{"compound": "slab model of the tetragonal Hf0.5Zr0.5O2 (101) surface (P42/nmc, free-standing, 5 cation layers)", "system": "indexed on a 3.6 × 3.6 × 5.2 Å cell, Hf and Zr in alternate planes, with 1 × (3 O replaced by 2 N) on each face per 45 Å² cell", "method": "LDA on r2SCAN+rVV10 geometries", "remark": "not checked against measurements", "energy of the crystal that it was cut from relative to the bulk monoclinic (P21/c) phase [meV per cation]": 84.7}
{"compound": "slab model of the tetragonal HfO2 (112) surface (P42/nmc, free-standing, 8 cation layers)", "system": "indices based on a 3.6 × 3.6 × 5.2 Å unit cell, F substituted for 3 O per 36 Å² on each face, 2 F per O removed", "method": "one-shot HSE06 on r2SCAN+rVV10 orbitals and geometries", "remark": "not checked against measurements", "energy of the crystal that it was cut from relative to the bulk monoclinic (P21/c) phase [meV per cation]": 155.5}
{"compound": "a free-standing (112) film of 5 cation layers cut from tetragonal (P42/nmc) ZrO2", "system": "indexed on a 3.6 × 3.6 × 5.2 Å cell, bare, held to its symmetry", "method": "r2SCAN+rVV10", "remark": "not checked against measurements", "energy of the crystal that it was cut from relative to the bulk monoclinic (P21/c) phase [meV per cation]": 60.9}